DFT results

* interstitial H in amorphous In-Y oxide (In:Y = 5:1), charge -1, as a hydroxyl whose O is bonded to In at 2.25 Å, Y at 2.31 Å, In at 2.62 Å, with the next O 2.72 Å from H: r²SCAN (remark: a learned potential made the glass; this method's wavenumbers just missed their lab check) O-H stretching mode frequency (harmonic) 3769 cm-1, R_O-H 0.965 angstrom, Bader charge on H 0.57 e
* H interstitial in low-density amorphous InGaZnO4 (5.53 g/cm³), hydrogen forming a hydroxyl on oxygen bound to Zn, Ga and Zn at 1.96, 2.10 and 2.40 Å, closest other O 2.2 Å from H, charge state +1: r²SCAN (remark: a learned potential made the glass; this method's wavenumbers just missed their lab check) O-H stretching mode frequency (harmonic) 3603 cm-1, R_O-H 0.973 angstrom, Bader charge on H 0.58 e
* H_i defect in amorphous Ga-Sn oxide, cation ratio Ga:Sn = 1:1, charge state q = -1, hydroxyl with r(O–Sn) = 2.05, 2.15 Å and r(H···O) = 1.5 Å to the next O: r²SCAN (remark: a learned potential made the glass; this method's wavenumbers just missed their lab check) O-H stretching mode frequency (harmonic) 2737 cm-1, R_O-H 1.015 angstrom, Bader charge on H 0.64 e
* interstitial H in non-crystalline SnO2, charge state q = -1, hydroxyl with r(O–Sn) = 2.11, 2.18 Å and r(H···O) = 2.0 Å to the next O: r²SCAN (remark: a learned potential made the glass; this method's wavenumbers just missed their lab check) O-H stretching mode frequency (harmonic) 3552 cm-1, R_O-H 0.977 angstrom, Bader charge on H 0.62 e
* H_i defect in amorphous In-W oxide, cation ratio In:W = 14:1, in charge state -1, bonded as H–O(In)3 with O–In distances 2.14, 2.18, 2.26 Å, next O 1.54 Å from H: r²SCAN (remark: a learned potential made the glass; this method's wavenumbers just missed their lab check) O-H stretching mode frequency (harmonic) 3255 cm-1, R_O-H 0.982 angstrom, Bader charge on H 0.63 e
* interstitial H in amorphous In-Sn oxide (In:Sn = 5:1), charge +1, as a hydroxyl whose O is bonded to In at 2.12 Å, In at 2.19 Å, In at 2.63 Å, with the next O 1.51 Å from H: r²SCAN (remark: a learned potential made the glass; this method's wavenumbers just missed their lab check) O-H stretching mode frequency (harmonic) 2607 cm-1, R_O-H 1.021 angstrom, Bader charge on H 0.63 e
* H_i defect in amorphous In-Hf oxide, cation ratio In:Hf = 5:1, in charge state +1, bonded as H–O(In)3 with O–In distances 2.18, 2.22, 2.29 Å, next O 1.67 Å from H: r²SCAN (remark: a learned potential made the glass; this method's wavenumbers just missed their lab check) O-H stretching mode frequency (harmonic) 2994 cm-1, R_O-H 1.001 angstrom, Bader charge on H 0.62 e
* interstitial H in amorphous In-Sn oxide (In:Sn = 1:1), charge +1, as a hydroxyl whose O is bonded to In at 2.16 Å, In at 2.16 Å, with the next O 1.63 Å from H: r²SCAN (remark: a learned potential made the glass; this method's wavenumbers just missed their lab check) O-H stretching mode frequency (harmonic) 3010 cm-1, R_O-H 0.999 angstrom, Bader charge on H 0.61 e